LaBN2 in P-1, triclinic was studied in an optimally tuned hybrid (PBE-based), where its tuned share of exact exchange at short range equals 18.3 % and its spread of the Wannier function that it's tuned on equals 2.65 Å².
Within an optimally tuned hybrid (PBE-based), Tl4V2O7 in P-3m1, trigonal is found to have a tuned share of exact exchange at short range of 49.6 % and a spread of the Wannier function that it's tuned on of 2.71 Å².
Cu2MgSiSeS3 in Pmn21 was studied in an optimally tuned hybrid (PBE-based), where its tuned share of exact exchange at short range equals 26.2 % and its spread of the Wannier function that it's tuned on equals 3.91 Å².
Within an optimally tuned hybrid (PBE-based), Na3ScBr6 in P-31c, trigonal is found to have a tuned share of exact exchange at short range of 50.8 % and a spread of the Wannier function that it's tuned on of 1.71 Å².